DFT results

Compound & Symmetry & System & Functional & Remark & Result & observed \\
\hline
BaSrZr2O6 & P4/mmm & - & PBE & - & bulk modulus 152 GPa & - \\
La2FeSnO6 & Fm-3m & under 10 GPa & PBEsol+U & - & magnetic moment 0.41 μB per atom & - \\
Ta2S5 & Pmmn & - & PBE & - & calculated band gap 0.72 eV & - \\
PdNi3Ge4 & Pm & -0.8% (010) biaxial strain & PBEsol & - & lattice constant a 5.415 Å; lattice constant b 3.486 Å; lattice constant c 5.820 Å; density 8.664 g/cm³; mean distance to the nearest neighbour 2.359 Å; shortest distance from Ni to its first shell of neighbours 2.295 Å & - \\
MnSb2Se2Te2 & - & sheet & HSE06 & - & ionization energy 5.42 eV & - \\
Ca2BeF6 & Immm & - & PBE+D3(BJ) & - & formation energy -3.48 eV per atom & - \\
ZrTiO4 & Cmmm & - & PBEsol & - & volume 11.5 Å³ per atom & - \\
HfGe3O8 & C2/m & - & PBEsol & - & mean distance from the Hf site to its 6 nearest neighbours 2.048 Å & - \\
LaY3O6 & R-3 & ordered R3 structure with 12% unlike-atom pairs & PBEsol & - & density 5.583 g/cm³; mean distance to the nearest neighbour 2.234 Å; lattice constant a 5.856 Å; lattice constant c 30.14 Å & - \\
SnGeSe2 & R-3m & - & PBEsol & - & lowest optical phonon at the zone centre (negative if imaginary) -41.98 cm⁻¹ & - \\
SnSi4C5 & R3m & -1.5% biaxial strain in the (0001) plane & GFN1-xTB (tight binding) & - & volume 11.4 Å³ per atom & - \\
WSe3 & P-421m & - & r2SCAN+D3(BJ) & - & formation energy -0.01 eV per atom & - \\
TiCrAlC & P3m1 & at 2 GPa & PBEsol & - & lattice constant a 2.909 Å; lattice constant c 26.12 Å; density 4.819 g/cm³; mean distance to the nearest neighbour 2.169 Å; shortest distance from Al to its first shell of neighbours 2.643 Å; longest distance from Al to its first shell of neighbours 2.909 Å & - \\
NaEuGa6 & P4/mmm & - & MACE-MPA-0 (machine-learned potential) & - & elastic constant C44 26.22 GPa; Poisson's ratio (Hill average) 0.259; longitudinal speed of sound in a polycrystal 3.362 km/s; transverse speed of sound in a polycrystal 1.916 km/s; elastic Debye temperature 231.5 K & - \\
fcc elemental tin & - & -1.2% [111] uniaxial strain & GFN1-xTB (tight binding) & - & energy relative to the unstrained cell 2.607 meV/atom; uniaxial stress, positive in tension -3.341 GPa & - \\
PtSeTe & P-3m1 & ordered P-3m1 structure with 50% unlike-atom pairs & PBE+D3(BJ) & - & density of states within about 0.4 eV of the Fermi level 0.371 states/eV per atom & - \\
beta-indium(II) selenide & - & -4.5% (0001) biaxial strain & PBE+D3(BJ) & - & hole mass (harmonic mean over directions) 0.408 m_e; energy relative to the unstrained cell 31.61 meV/atom; mean in-plane stress, positive in tension -4.083 GPa & unstrained InSe (hexagonal): hole mass = 0.5 m_e (in the basal plane) \\
LaLuO2S & P3m1 & -0.75% (0001) biaxial strain & PBE & - & lattice constant a 3.935 Å; density 5.752 g/cm³; mean distance to the nearest neighbour 2.235 Å; longest distance from O to its first shell of neighbours 2.346 Å; strain normal to the (0001) plane 0.998 % & - \\
KLaTi2O6 & Amm2 & - & GW (G0W0 from PBE) & - & calculated band gap 3.36 eV & - \\
LuY2N3 & Immm & - & MACE-MPA-0 (machine-learned potential) & - & bulk modulus 158 GPa & - \\
SrAsFeMnO6 & R3 & - & PBE & not the ground state & formation energy -1.64 eV per atom & - \\
GaAlN2 & P3m1 & ordered P3m1 structure with 17% unlike-atom pairs & PBEsol & - & density 4.736 g/cm³; mean distance to the nearest neighbour 1.913 Å; lattice constant a 3.149 Å; lattice constant c 15.28 Å & - \\
wurtzite mercury(II) telluride & - & - & PET-MAD-S 1.6 (machine-learned potential) & - & bulk modulus 39 GPa & HgTe (cubic ZnS type, F-43m): bulk modulus = 44 GPa (mean cation polyhedral modulus, equals crystal's by symmetry) \\
TaNb3CN3 & Pmm2 & +0.5% [001] uniaxial strain & PET-OMAD-S (machine-learned potential) & - & energy relative to the unstrained cell 0.363 meV/atom; uniaxial stress, positive in tension 2.144 GPa & - \\